compound & symmetry & functional & volume [Å³/atom] \\
\hline
Pt3In8Ga & Pm-3m & MACE-MPA-0 (machine-learned potential) & 23 \\